{"compound": "single Cu adatom on W(110) with Si in a quarter of its top layer", "method": "RPBE", "remark": "the same calculation in r2SCAN+rVV10 missed its lab check on metal adatoms; the added element's arrangement is assumed", "adsorption energy referenced to the isolated gas-phase atom (negative if bound) [eV]": -2.996}
{"compound": "amorphous SiO2 with 4.1 OH per nm²", "system": "reaction O-H* + HfCp(NMe2)3 → O-Hf(C5H5)(NMe2)2* + HNMe2 (HfCp(NMe2)3 = (cyclopentadienyl)tris(dimethylamido)hafnium) at a full inhibitor layer of bis(dimethylamino)dimethylsilane (bound by SiMe2(NMe2)2 + H* → SiC4H12N* + C2H7N; 2.1 per nm²), 1.45 nm² cell", "method": "r²SCAN+rVV10", "remark": "not checked against measurements; an unconfirmed saddle; one patch of a glass that a learned potential made; the slab has a lower form", "apparent activation energy relative to the separated reactants [eV]": -0.30, "transition-state energy relative to the adsorbed state [eV]": 0.50, "ΔE_TS, inhibited minus uninhibited surface, each at its best site [eV]": 1.30}
{"compound": "amorphous 2:1:1 indium-gallium-zinc oxide", "system": "13 O atoms (those within 4 Å of the defect) at an O vacancy (charge 0; the missing O was bonded to 3 In and 1 Zn; nearest metals In at 1.8 Å, In at 2.0 Å, Zn at 2.1 Å, In at 2.6 Å and Ga at 3.3 Å)", "method": "r²SCAN", "remark": "not checked against measurements; a learned potential made the glass", "average initial-state O 1s core-level binding energy shift relative to the same atoms in the defect-free structure [eV]": 0.07}
{"compound": "protonolysis reaction TaCl5 + (CH3)2NNH2 → Ta(CH3N(CH3)NH)Cl4 + HCl in the gas phase", "method": "PBE0-D3(BJ)//ωB97X-D3(BJ)", "remark": "the same calculation in ωB97M-V missed its lab check on transition metals' reaction enthalpies", "ΔH_rxn at 298 K [kJ/mol]": -25.9}